Simulation summary

Within r²SCAN, the Σ51 (117)[1-10] symmetric tilt grain boundary in fluorite NiSi2 (remark: not checked against measurements; a lower structure may exist; may depend on the cell's size) is found to have a separation energy of 2.47 J/m^2.
Within RPBE, the Σ21 (4-21)[11-2] symmetric tilt grain boundary in CsCl-type NiAl (remark: not checked against measurements; the cut leaves faces that lie above the crystal's plain ones) is found to have a separation energy of 2.88 J/m^2.